Task: estimate the r2SCAN+rVV10 result for trigonal EuCd2As2 [#164].
Answer: volume-normalized absorption cross section of a small nanosphere in water (400–700 nm) 6.0 μm²/μm³ and volume-normalized absorption cross section of a small nanosphere in water (700–1350 nm) 2.9 μm²/μm³

Task: estimate the r2SCAN meta-GGA result for tetragonal La2Zn3AlGe4 [#115].
Answer: stiffness coefficient c11 93.4 GPa, stiffness coefficient c12 66.6 GPa, stiffness coefficient c13 58.6 GPa, stiffness coefficient c33 128 GPa, stiffness coefficient c44 43.4 GPa and stiffness coefficient c66 23.0 GPa

Q: What does r2SCAN meta-GGA give for orthorhombic HoPtGe [#62]?
A: The imaginary dielectric function ε2 (interband only) at 0.5 eV is 28, the imaginary dielectric function ε2 (interband only) at 0.75 eV is 24, the imaginary dielectric function ε2 (interband only) at 1 eV is 21, the imaginary dielectric function ε2 (interband only) at 1.25 eV is 16, the imaginary dielectric function ε2 (interband only) at 1.5 eV is 18 and the imaginary dielectric function ε2 (interband only) at 2 eV is 14.

Q: What does HSE06 hybrid DFT give for rhombohedral Sr6CdSn(BO3)6 [#148]?
A: The computed Eg is 5.6 eV.